First-principles data

crystal  symmetry  system  theory  calculated min. direct gap [eV]
LuCuO3  Pnma  -  HSE12s+SOC  2.171
La2Zr2O5Te2  I4/mmm  (1 0 1) slab, slab thickness = 8.1 Å  HSE06 hybrid DFT  1.788
ZnSiO3  R3m  (11-20) surface, 6.3 Å film  HSE06 hybrid DFT  4.670
Cd2HgSe2Te  P3m1  (11-20) slab, slab thickness = 4.4 Å  DFT (PBEsol)  1.682
GaBNP  P3m1  (11-20) slab, slab thickness = 6.4 Å  HSE12s+SOC  2.468
Bi2InS4I  C2/m  (0 1 0) slab, slab thickness = 3.9 Å  HSE06 hybrid DFT  3.011
Fr2SnI4  -  (100)-cut slab, film thickness ~9 Å, plane indexed on the ordered lattice  HSE06 hybrid DFT  1.692
SrMgH4  Cmc21  (010) surface, 6.6 Å film  PBEsol+D3(BJ)  3.159
Sr2CdO3  P-3m1  (10-10) slab, slab thickness = 9.2 Å  r2SCAN+rVV10  1.823
AuSnSbTe3  P21/m  (0 1 0) slab, slab thickness = 8.6 Å  WC  0.673
Cu2HfSe3  P21/m  -  r2SCAN+D3(BJ)  0.602
Ga2Al3P3Sb2  Imm2  -  r2SCAN meta-GGA  1.160